Simulation summary

- BeCdGe2As4 in I-4: PBEsol (remark: doubtful) mean electron mass 0.20 m_e
- Ga₅InPAs₅ in P1: r²SCAN mean electron mass 0.06 m_e
- ordered W₀.₅Mo₀.₅S₀.₅Se₁.₅ in P2₁/m: r2SCAN+D3(BJ) mean electron mass 0.83 m_e
- Zn₃Se₂Te in Cc: HSE12 mean electron mass 0.13 m_e
- Pt₃Zr₂Se₁₀ in C2/m, sheet, 2L: HSE06+D3(BJ) (remark: doubtful) mean electron mass 0.57 m_e
- ordered Ba₀.₂₅Ca₀.₇₅Se in P4/mmm: r²SCAN mean electron mass 0.42 m_e
- Pt₃SeS₅ in Cm, sheet, 2L: HSE06+D3 (remark: doubtful) mean electron mass 0.36 m_e
- ordered Zn₀.₅Cd₀.₃Hg₀.₂Se₀.₂Te₀.₈ in Pm: r²SCAN mean electron mass 0.08 m_e